Computed values

According to r²SCAN+rVV10, a surface Si atom (bonded to 3 Si, and to F of the adsorbate; 5.4 Å below the adsorbate-free surface's top heavy atom) beside reacted XeF2 (split into Xe (with no bond to the surface) and 2 × F (on Si)) on Si(111) slab with every first-layer Si singly terminated by Cl (coverage 0.87 × 10¹⁴ cm⁻²) (remark: other products may be lower) has a shortest Si-Si bond distance of 2.33 Å, an upper end of the Si–Si bond-length range of 2.34 Å and an interatomic distance of the Si-F bond (substrate to adsorbate) of 1.64 Å.